| compound | space group | method | remark | E_f [eV/atom] |
|---|---|---|---|---|
| Ga2BaGe2 | #63 | hybrid DFT (HSE06) | doubtful: it includes the strain energy of another functional's geometry | -0.43 |
| In6Ag3Sr2 | #189 | DFT (PBEsol) | - | -0.29 |
| HgAg2Br4 | #82 | DFT (LDA) | - | -0.57 |
| Pt2TiS5Se | #156 | rVV10 | - | -0.73 |